Computed values

amorphous In-Ga-Zn oxide (In:Ga:Zn = 1:3:6), O vacancy (charge +1; the missing O was bonded to 1 In, 1 Ga and 1 Zn; nearest metals In at 2.1 Å, Ga at 2.2 Å, Zn at 2.4 Å, Zn at 3.2 Å and Ga at 3.2 Å) by HSE06 (remark: not checked against measurements; a learned potential made the glass; it may ionize in a larger cell) → energy measured from the midpoint of the two neighbouring charge states' energies (never thermodynamically stable if positive) 0.26 eV
clean AlAs(110), gain peak (mostly the umbrella of CH3 bonded to C; the lower in wavenumber of 2 such) in the infrared difference spectrum (after less before, reacting groups only, field normal to the surface, 20 cm-1 line width) of the step AsH2C(CH3)3(g) → AsHC(CH3)3* + H* (at two bonded surface atoms (bare Al and bare As)), cell area 1.4 nm² by r²SCAN+rVV10 (remark: not checked against measurements; the product may have lower forms) → per-cell gain in infrared absorption intensity, given as that of one equally tall line 2.0 km/mol
WO3 (P21/c), interstitial B by r²SCAN with HSE06 band edges (remark: a lower state may be missing; a further charge may be stable) → highest stable charge q 3 e, lowest stable charge state q 1 e
tetragonal strontium titanium trioxide (I4/mcm), Vac_Ti center, charge -1, spin 1/2, about C1 symmetry, nucleus: Sr with 12 O at 2.50 to 2.94 Å, 2.5 Å from the atom with the most spin by HSE06 (remark: this charge is never the stable one; the state is in doubt; some of the distortion may be the host's own; the isotropic part lacks core polarization) → isotropic ⁸⁷Sr hyperfine coupling constant 1.01 MHz, axial part (A∥ − A_iso)/2 of the ⁸⁷Sr hyperfine interaction -0.39 MHz
F2 on 1 ML H-capped 4H-SiC(0001) (one H atop each top Si), intact molecule, surface coverage 1.02 nm^-2 by r²SCAN+rVV10 (remark: at best metastable, as a reacted form is lower in r2SCAN+rVV10) → adsorbate net charge from Bader analysis -0.02 e, vacuum level shift upon adsorption 0.01 eV
isolated neutral B–V atom pair, minimum-energy electronic state among those found by scalar-relativistic r²SCAN → highest occupied one-electron energy level at an internuclear separation of 0.8 Å -1.78 eV, highest occupied one-electron energy level at an internuclear separation of 0.9 Å -3.35 eV, highest occupied one-electron energy level at an internuclear separation of 1 Å -3.96 eV, highest occupied one-electron energy level at an internuclear separation of 1.1 Å -3.82 eV, highest occupied one-electron energy level at an internuclear separation of 1.2 Å -3.78 eV, highest occupied one-electron energy level at an internuclear separation of 1.3 Å -3.75 eV
cubic boron monophosphide, Cu_i center, q = +1, defect density 1×10²⁰ cm⁻³, without phonon-carrier scattering by HSE06 (partly with r²SCAN force constants) + T-matrix and Boltzmann transport (remark: the same calculation in r2SCAN missed its lab check on dopants that give free carriers) → lattice thermal conductivity κL at room temperature with the defect modeled as a massless force-constant perturbation 327 W/m·K
missing O atom near the interface of amorphous HfO2 with amorphous InGa3Zn2O8, a-HfO2 side, 5.5 Å from interface 2, site with 4 Hf nearest neighbors by HSE06 (remark: one site in one model; one charge is only metastable; a nearby site is lower; a lower state of another sort isn't counted; a lower structure may be missing; this method missed its lab check) → (+2/+1) charge transition level above the VBM of amorphous InGa3Zn2O8 3.10 eV, (+2/+1) charge transition level below the CBM of amorphous InGa3Zn2O8 -0.24 eV, (+2/+1) charge transition level above the VBM of amorphous HfO2 3.00 eV, (+2/+1) charge transition level below the CBM of amorphous HfO2 2.56 eV
isolated neutral Ni–Cs atom pair, lowest electronic state located, positive if the negative end points away from Cs by scalar-relativistic r²SCAN → μ(R = 0.7 Å) 1.74 D, μ(R = 0.8 Å) 0.53 D, μ(R = 0.9 Å) 0.82 D, μ(R = 1 Å) 1.90 D, μ(R = 1.1 Å) 2.87 D, μ(R = 1.2 Å) 3.58 D
gas-phase ion-pair formation e⁻ + HfMeF2 → HfF2⁺ + CH3⁻ + e⁻ by PBE0-D3(BJ)//ωB97X-D3(BJ) (remark: not checked against measurements) → thermodynamic threshold (T = 0 K) 10.76 eV
ordinary near-interface As–As bond in Al2O3/In0.5Ga0.5As(001) (As-terminated substrate), 1.2 Å into the In0.5Ga0.5As from interface 1, the upper As-terminated (001) face of In0.5Ga0.5As against Al2O3, total charge 0, reaction: among the atoms of As-As + H2O, a step that breaks As-Al and O-H and forms As-H by r²SCAN (remark: one path at one site in one model; not checked against measurements) → initial-state energy, EIS, with the lone neutral site and H2O in the gas phase as the energy zero -0.22 eV, EFS − E(site⁰) − E(H2O, gas) -0.80 eV
a-In–Ga–Zn–O with cation ratio In:Ga:Zn = 1:1:2, Zn atom (bonded to 3 O and 1 H; to 4 O without the defect; 1.94 Å from the defect) at an O vacancy holding one H (charge -1; as H on metal; the missing O was bonded to 2 In and 2 Zn; nearest metals Zn at 1.6 Å, In at 1.9 Å, Zn at 2.3 Å, In at 2.8 Å and Zn at 3.5 Å) by LAK on r²SCAN geometries (remark: such values missed their lab check; a learned potential made the glass; metals trap two of the electrons, and in HSE06 such forms are almost never as stable as charge +1) → ⁶⁷Zn C_Q 33.4 MHz
InGaZnO4 (amorphous), In atom (bonded to 5 O; 3.94 Å from the defect) at an O vacancy holding one H (charge +1; as H on metal; the missing O was bonded to 2 In, 1 Ga and 1 Zn; nearest metals Ga at 2.0 Å, In at 2.3 Å, Zn at 2.3 Å, In at 2.4 Å and Zn at 3.3 Å) by r²SCAN (remark: not checked against measurements; a learned potential made the glass; without the cell's charged background, about 0.2 eV higher per unit of positive charge; with the core hole its sign may differ) → initial-state In 1s core-level shift (CLS) from the mean In binding energy in the defect-free film -0.15 eV, In 1s binding energy shift in the initial-state approximation, relative to the same atom without the defect 0.03 eV
one Re atom on free-standing pristine monolayer 1H-MoSe2 by rev-vdW-DF2 on r²SCAN+rVV10 geometries (remark: the same calculation in r2SCAN+rVV10 missed its lab check; a second code binds it more weakly) → binding strength at the deepest site, measured from the isolated atom (positive if bound) 2.68 eV, ETS (through-sheet penetration, free atom = 0) -1.40 eV
SiH2/Co(0001), clean surface, intact molecule, surface coverage 1.19 nm^-2 by RPBE (remark: the same calculation in r2SCAN+rVV10 missed its lab check) → adsorption energy (negative if bound) -3.22 eV
gas-phase electron-impact dissociative ionization Ta(SH)4 + e⁻ → SH⁺ + Ta(SH)3 + 2e⁻ by B2GP-PLYP-D3(BJ)//ωB97X-D3(BJ) (remark: not checked against measurements; a ground state's spin is unsure) → thermodynamic threshold (T = 0 K) 14.05 eV
B(OH)2–NHB(NH2)2 in an aqueous environment, starting species, no attack yet on the dash-marked bond by ωB97M-V/SMD//B3LYP-D4 → Wiberg bond index of the B–N bond to the leaving group 1.03, IAO partial charge of the central B 0.92 e, q_IAO(leaving N) -0.88 e, orbital energy of the HOMO -9.137 eV, E_LUMO (possibly a diffuse state) 0.571 eV
LuHCl (R-3m), r2SCAN-relaxed structure by PBEsol + Boltzmann transport with a constant mean free path (remark: the same calculation in r2SCAN missed its lab check; without dispersion, so weakly bound layers or chains may lie too far apart; so anisotropic that a polycrystal's value can lie far from the mean; numerically unsure, as it hardly conducts in one direction) → apparent Hall density at T = 295 K based on the magnitude of the average RH 0.138 ×10²² cm⁻³
Li7Ge2 (Cmmm), structure optimized with r2SCAN, axes chosen so that b > a > c by r²SCAN with spin–orbit coupling → product of bulk resistivity and electron mean free path for current along a, with constant mean free path 63.3 ×10⁻¹⁶ Ω m², ρ₀λ product along b (constant mean free path approximation) 152 ×10⁻¹⁶ Ω m², (ρ₀λ)_c, constant mean free path 26.0 ×10⁻¹⁶ Ω m², resistivity scaling figure of merit ρλ (constant-λ approximation, from orientation-averaged σ) 49.3 ×10⁻¹⁶ Ω m²
one Ni atom on free-standing pristine monolayer 1T-SnS2 by HSE06+rVV10 on r²SCAN+rVV10 geometries (remark: the same calculation in r2SCAN+rVV10 missed its lab check) → binding strength at the deepest site, measured from the isolated atom (positive if bound) 3.33 eV, ETS (through-sheet penetration, free atom = 0) -1.32 eV
gas-phase electron-impact dissociative ionization Zn(CF3)2 + e⁻ → CF3⁺ + Zn(CF3) + 2e⁻ by ωB97M-V//ωB97X-D3(BJ) (remark: not checked against measurements) → thermodynamic threshold (T = 0 K) 12.02 eV
bare Cu(111) slab, reaction [C2H4S]H* + RuO4 → [C2H4S]ORuO2(OH)* at a full inhibitor layer of ethanethiol (bound by EtSH → C2H5S* + ½ H2; 6.1 per nm²), surface cell area 1.48 nm², p = 10 Pa by transition-state theory on r²SCAN+rVV10 (remark: not checked against measurements; each molecule is taken to wait as the bound ion; the adsorbed precursor is ionized, so this holds only at about one per cell; with estimated vibrations) → Ea(from adsorbed state, 250 °C) in the Arrhenius rate law 1.03 eV, log10(ν / s⁻¹) of the reaction out of the adsorbed state at 250 °C 11.6, lg(k/s⁻¹) for the reaction starting from the adsorbed state, 250 °C 1.6
YRu2P2 (I4/mmm), r2SCAN-relaxed structure by LAK → product of bulk resistivity and electron mean free path for current along a, with constant mean free path 20.1 ×10⁻¹⁶ Ω m², (ρ₀λ)_c, constant mean free path 11.5 ×10⁻¹⁶ Ω m², resistivity scaling figure of merit ρλ (constant-λ approximation, from orientation-averaged σ) 16.1 ×10⁻¹⁶ Ω m²
the gas-phase dissociative ionization e⁻ + CrOCl2 → CrCl2 + O⁺ + 2 e⁻ by r²SCAN-D4//ωB97X-D3(BJ) (remark: not checked against measurements) → thermodynamic threshold (T = 0 K) 18.94 eV